reaction Mo((CH3)3CN)2(N(CH3)2)2* → Mo(CH3C(CH2)(CH3)N)((CH3)3CN)(N(CH3)2)2* + H* on Si-terminated Mo5Si3(110)
functional: r2SCAN+rVV10//rev-vdW-DF2
remark: the same calculation in rev-vdW-DF2 missed its lab check; the barrier may be too low, as DFT didn't follow the whole path
Ea from the adsorbed reactant: 1.14 eV
transition-state level on the energy profile, with the gas-phase reactant as zero: -1.46 eV

reaction AlH(CH3)2I* + Cu* → Al(CH3)2I* + CuH* on Al/Cu-terminated θ-CuAl2(101)
functional: harmonic transition-state theory on RPBE//rev-vdW-DF2
remark: a bond is so stretched that an adsorbate may be little more than its pieces; further bonds break past the saddle
base-10 logarithm of the per-site forward rate constant in s⁻¹ at 200 °C and unit coverages: 8.4
base-10 logarithm of the per-site forward rate constant in s⁻¹ at 300 °C and unit coverages: 9.3
base-10 logarithm of the per-site forward rate constant in s⁻¹ at 400 °C and unit coverages: 9.9

gas-phase reaction of IrCl(CO)3 with SiH2Cl2 giving the oxidative-addition product IrH(SiHCl2)Cl(CO)3
functional: ωB97M-V//ωB97X-D3(BJ)
remark: this method missed its lab check on activation energies
activation enthalpy ΔH‡ at 298 K for the singlet pathway from isolated reactants: 15.0 kJ mol⁻¹

anatase TiO2:B,Ta (1 B and 1 Ta at Ti sites, 16-formula-unit cell), lowest arrangement found, stress-free, space group P1
functional: r2SCAN+rVV10
remark: not checked against measurements
average distance from Ti to its bonded neighbors: 1.943 Å
length of the shortest bond to any titanium atom: 1.799 Å
CN_eff(Ti): 5.9
maximum deviation of titanium from its ideal crystallographic position: 0.16 Å
average distance from Ta to its bonded neighbors: 1.956 Å
length of the shortest bond to any tantalum atom: 1.858 Å

SiH2(NHtBu)2 adsorbed on bare In0.5Ga0.5As(110), coverage 0.51 per nm², intact
functional: r2SCAN+rVV10
remark: this method missed its lab check; the alloy is an ordered stand-in
adsorption energy, defined as E(adsorbate/surface) − E(surface) − E(free adsorbate): -1.21 eV

amorphous Ga-Zn oxide (Ga:Zn = 1:1), O atom (bonded to 3 Ga; 3.11 Å from the defect) at interstitial H (charge -1; as a hydroxyl; nearest metals Ga at 2.5 Å, Zn at 2.6 Å, Zn at 2.7 Å, Ga at 2.7 Å and Ga at 3.6 Å)
functional: LAK on r2SCAN geometries
remark: such values missed their lab check; a learned potential made the glass; metals trap two of the electrons; includes a lasting rearrangement of the glass
oxygen-17 quadrupolar coupling C_Q: 4.66 MHz

Sr-substituted Pbca HfO2 (antipolar orthorhombic), Sr/(all cations) = 6.25%, compensating O vacancy site fraction = 3.12%, clamped to the polar phase's (111) plane at +2% biaxial strain, in its own lowest orientation, one quasi-random Hf30Sr2O62 cell
functional: DFT (LDA)
remark: not checked against measurements
minimum pseudocubic lattice parameter: 5.020 Å
median of the three pseudocubic lattice parameters: 5.092 Å
longest pseudocubic lattice constant: 5.231 Å

amorphous In-Zn-O with In:Zn = 5:1, O atom (bonded to 3 In; 2.65 Å from the defect) at an O vacancy with one H 2.3 Å away (charge -1; as H on metal; the missing O was bonded to 1 In and 2 Zn; the metals nearest to the vacant site are Zn at 1.5 Å, Zn at 1.6 Å, In at 1.8 Å, In at 3.0 Å and In at 3.7 Å)
functional: LAK on r2SCAN geometries
remark: such values missed their lab check; a learned potential made the glass; it may ionize in a larger cell; metals trap two of the electrons, and in HSE06 such forms are almost never as stable as charge +1
oxygen-17 quadrupolar coupling C_Q: 2.89 MHz